Simulation summary

Calculations on Ni on C's site in 4H-SiC (P63mc) (4H polytype, quasi-cubic (k) C site, charge +2, Ni relaxed off the site, like an interstitial beside a vacancy) with r2SCAN + T-matrix (remark: not checked against measurements; the defect's scattering is probably a little low; a weak resonance can come from the cell's size) yield a resonant frequency of phonon–defect scattering of 3.4 THz.